Computed values

optB86b-vdW run on 4-layer stack of InSe in AbbA BaaB AbbA BaaB stacking, atomic planes listed from the bottom, A/B/C for anions and a/b/c for cations (remark: not checked against measurements) finished: average electrostatic potential at the atoms of layer 2 relative to those of layer 1 (layers numbered from the bottom) = 17.8 mV, average electrostatic potential at the atoms of layer 3 relative to those of layer 2 (layers numbered from the bottom) = 0.0 mV, average electrostatic potential at the atoms of layer 4 relative to those of layer 3 (layers numbered from the bottom) = -17.8 mV
r²SCAN with HSE06 band edges run on monoclinic ordered In0.125Al0.875N (space group Cm), In-site Pb, ordered alloy, Δμ_Pb = 0 eV and Δμ_In = 0 eV relative to the elemental phases (remark: not checked against measurements) finished: defect formation energy at the valence band maximum (q = +1) = 0.12 eV, defect formation energy at the valence band maximum (q = 0) = 3.58 eV, defect formation energy at the valence band maximum (q = -1) = 7.34 eV, defect formation energy at mid-gap = 2.38 eV
rev-vdW-DF2//r²SCAN+rVV10 run on clean (10-10)-oriented slab of wurtzite ZnO, reaction Zn* + MoF6(g) → [1 Mo in Zn's place, with 4 F adsorbed]* + ZnF2(g) at a top Zn atom (originally bonded to 3 O), simulation cell with a 1.34 nm² cross-section parallel to the surface (remark: not checked against measurements) finished: conversion reaction energy = -1.27 eV
r²SCAN+rVV10 run on unsupported 2-cation-layer (111) slab cleaved from ferroelectric o-HfO2 (Pca21), P ∥ c, OH⁻(ads) on the P+ face and H⁺(ads) on the P− face, 1 of each per 45 Å² cell (remark: not checked against measurements) finished: layer-resolved ECoN, cation layer 1 from the positive (P+) polar surface = 5.8, layer-resolved ECoN, cation layer 2 from the positive (P+) polar surface = 5.9
r²SCAN on HSE06 geometries run on bixbyite diindium trioxide (space group Ia-3), F in an interstitial position adjacent to F in an interstitial position, charge -1, spin 1/2, about C1 symmetry, nucleus: O with 3 In at 2.13 to 2.26 Å and 1 F at 2.31 Å, with the most spin (remark: in a test radical the isotropic part was over 25% off the all-electron value) finished: ¹⁷O A_iso = -101 MHz, anisotropic part b of the ¹⁷O hyperfine interaction (A∥ = a_iso + 2b) = -123 MHz
LAK on r²SCAN geometries run on amorphous In-Ga oxide (In:Ga = 1:2), H atom (neighbours Ga at 1.68 Å (which has 4 O), Ga at 1.70 Å (4 O); nearest O at 2.47 and 2.52 Å) at an O vacancy holding one H (charge 0; as H on metal; the missing O was bonded to 1 In and 2 Ga; nearest metals Ga at 1.6 Å, Ga at 1.7 Å, In at 2.9 Å, Ga at 3.1 Å and Ga at 3.2 Å) (remark: a learned potential made the glass; this form is never the stable one in HSE06) finished: atomic s spin population ρ_s in the PAW sphere = 0.002 electrons
HSE06-D3//r²SCAN+rVV10 run on SiH4 adsorbed on an amorphous SiO2 surface with 2.1 –OTMS and 2.1 OH per nm², 0.69 intact molecules per nm² (remark: not checked against measurements; distant slab atoms move, so it may depend on the cell's size; one small patch, and a learned potential made the glass; the surface is metastable, as it has a lower form) finished: ΔE_ads (negative means binding) = -0.39 eV
r²SCAN+rVV10 run on unsupported 5-cation-layer (100) slab cleaved from ferroelectric o-ZrO2 (Pca21), polar axis: c, adsorbates: none (remark: not checked against measurements; it may have no barrier to the lower form; only metastable) finished: mean interplanar spacing of cation planes 1 and 2 over both film surfaces, indexed from each surface inwards = 2.670 Å, mean interplanar spacing of cation planes 2 and 3 over both film surfaces, indexed from each surface inwards = 2.664 Å